First-principles data

| Compound | Space group | Theory | Remark | Formation energy [eV per atom] | measured |
|---|---|---|---|---|---|
| ordered Ta$_{0.5}$Nb$_{0.5}$P | P4/mmm, #123 | PET-OMAD-S (machine-learned potential) | - | -0.59 | - |
| Nb3MoN4 | P-6m2 | PBEsol | - | -1.06 | - |
| A15 V$_{3}$Si | Pm$\bar{3}$n, #223 | PBEsol | - | -0.52 | formation enthalpy -154.9 kJ/mol (cubic) |
| AlAg$_{2}$Sc | Fm$\bar{3}$m, #225 | PET-OMAD-S (machine-learned potential) | - | -0.36 | - |
| cubic Laves phase Pt$_{2}$La | - | PBEsol | - | -1.07 | - |
| Ti$_{2}$PtRh | P4/mmm, #123 | r²SCAN | - | -0.84 | - |
| tetragonal PbTiO3 | P4mm | r²SCAN | - | -2.59 | formation enthalpy -1198.7 kJ/mol (macedonite, 298.15 K) |
| Rh$_{3}$Ag | Pm$\bar{3}$m, #221 | rSCAN | doubtful: it includes the strain energy of another functional's geometry | 0.29 | - |
| Mg$_{3}$Li$_{5}$ | Cmmm, #65 | PBE | - | -0.05 | - |
| CuRh3 | Pm-3m | PET-OMAD-S (machine-learned potential) | - | 0.11 | - |
| Zn$_{2}$HgSeTe$_{2}$ | I$\bar{4}$m2, #119 | PBE | - | -0.36 | - |
| Heusler AlCu$_{2}$Zr | Fm$\bar{3}$m, #225 | PBEsol | - | -0.38 | - |